[GGA-PBEsol] Pb3FeMn2 in Cmmm: volume per atom = 19.2 Å^3/atom
[HSE] BiSc3SbTe in P2/c, 2 + 2 superlattice: volume per atom = 25.8 Å^3/atom